Computed values

Cs$_{4}$HgP$_{2}$ in R$\bar{3}$m, #166, (11$\bar{2}$0) slab, 12.2-Å-thick slab by DFT-HSE06 → average distance from each atom to its closest neighbor 3.025 Å, z$_{max}$ − z$_{min}$ of the slab's atomic positions 9.755 Å, shortest interatomic distance 2.395 Å
mercuric selenide in Pmmn, #59, (001) slab, 6.4-Å-thick slab by DFT-PBEsol → calculated minimum direct band gap 0.209 eV [measured: bulk HgSe (F-43m): band gap = 0.0 eV (zero-gap material)]